First-principles data

bare Ir(111) surface, ordered monolayer of the carboxylic acid C11H5F17O2 (R-COOH → RCOO* + ½ H2, R = 1H,1H,2H,2H-perfluorodecyl), 2.62 molecules per nm², 1 per cell by rev-vdW-DF2 → n(gauche) for the tail bonds 0 per cell, average number of bonds between adsorbate and surface, Nb 2 per molecule, average O(molecule)–Ir(surface) bond distance 2.10 angstrom
bare Ag(111) surface, ordered monolayer of the sulfonic acid C18H38O3S (R-SO3H → RSO3* + ½ H2, R = octadecyl), 4.63 molecules per nm², 1 per cell by rev-vdW-DF2 → n(gauche) for the tail bonds 0 per cell, average number of bonds between adsorbate and surface, Nb 3 per molecule, average O(molecule)–Ag(surface) bond distance 2.32 angstrom
bare Pd(111) surface, ordered monolayer of the phosphonic acid C8H19O3P (R-PO(OH)2 → RPO3H* + ½ H2, R = octyl), 4.36 molecules per nm², 2 per cell by rev-vdW-DF2 (remark: r2SCAN+rVV10's magnetism here may be an artefact) → n(gauche) for the tail bonds 0 per cell, average number of bonds between adsorbate and surface, Nb 2.5 per molecule, average O(molecule)–Pd(surface) bond distance 2.24 angstrom
clean β-Ga2O3(010), ordered monolayer of the amine C8H19N (R-NH2 → RNH2*, R = octyl), 1.46 molecules per nm², 1 per cell by rev-vdW-DF2 → n(gauche) for the tail bonds 0 per cell, average number of bonds between adsorbate and surface, Nb 1 per molecule, N(molecule)–Ga(surface) bond length 2.03 angstrom
bare AlN(10-10), ordered monolayer of the thiol C11H22S (R-SH → RS* + H*, R = undec-10-enyl, H* on a surface anion), 3.24 molecules per nm², 1 per cell by rev-vdW-DF2 → n(gauche) for the tail bonds 0 per cell, average number of bonds between adsorbate and surface, Nb 2 per molecule, average S(molecule)–Al(surface) bond distance 2.46 angstrom
clean alpha-Al2O3 (1-102), ordered monolayer of the carboxylic acid C9H18O2 (R-COOH → RCOO* + H*, R = octyl, H* on a surface anion), 4.11 molecules per nm², 1 per cell by rev-vdW-DF2 → n(gauche) for the tail bonds 0 per cell, average number of bonds between adsorbate and surface, Nb 2 per molecule, average O(molecule)–Al(surface) bond distance 1.92 angstrom
bare Al(111) surface, ordered monolayer of the alkyne C10H18 (R-C≡CH → RCC* + ½ H2, R = octyl), 3.63 molecules per nm², 1 per cell by rev-vdW-DF2 → n(gauche) for the tail bonds 0 per cell, average number of bonds between adsorbate and surface, Nb 2 per molecule, average C(molecule)–Al(surface) bond distance 2.17 angstrom
bare NiAl(110), ordered monolayer of the alkyne C10H18 (R-C≡CH → RCC* + ½ H2, R = octyl), 3.46 molecules per nm², 2 per cell by rev-vdW-DF2 → n(gauche) for the tail bonds 0 per cell, average number of bonds between adsorbate and surface, Nb 5 per molecule, average C(molecule)–Ni(surface) bond distance 2.02 angstrom, average C(molecule)–Al(surface) bond distance 2.17 angstrom
bare ZrN(100) surface, ordered monolayer of the carboxylic acid C19H38O2 (R-COOH → RCOO* + ½ H2, R = octadecyl), 3.82 molecules per nm², 2 per cell by rev-vdW-DF2 → n(gauche) for the tail bonds 0 per cell, average number of bonds between adsorbate and surface, Nb 2 per molecule, average O(molecule)–Zr(surface) bond distance 2.21 angstrom
bare Ni(111), ordered monolayer of the amine C8H19N (R-NH2 → RNH2*, R = octyl), 3.85 molecules per nm², 1 per cell by rev-vdW-DF2 → n(gauche) for the tail bonds 0 per cell, average number of bonds between adsorbate and surface, Nb 1 per molecule, N(molecule)–Ni(surface) bond length 2.05 angstrom
clean rutile SnO2(110), ordered monolayer of the amine C18H39N (R-NH2 → RNH2*, R = octadecyl), 2.33 molecules per nm², 1 per cell by rev-vdW-DF2 (remark: sensitive to the slab's thickness) → n(gauche) for the tail bonds 0 per cell, average number of bonds between adsorbate and surface, Nb 1 per molecule, N(molecule)–Sn(surface) bond length 2.26 angstrom
bare rutile TiO2(110), ordered monolayer of the carboxylic acid C7H5F9O2 (R-COOH → RCOO* + H*, R = 1H,1H,2H,2H-perfluorohexyl, H* on a surface anion), 2.61 molecules per nm², 1 per cell by rev-vdW-DF2 (remark: sensitive to the slab's thickness) → n(gauche) for the tail bonds 0 per cell, average number of bonds between adsorbate and surface, Nb 2 per molecule, average O(molecule)–Ti(surface) bond distance 2.07 angstrom